Calculated properties

H trapped at a vacancy in Os (P63/mmc) (H next to 3 Os) was studied in r2SCAN, where its closest H-Os contact equals 1.87 Å and its off-center displacement of H from the vacancy at the nearest ideal Os site equals 1.19 Å.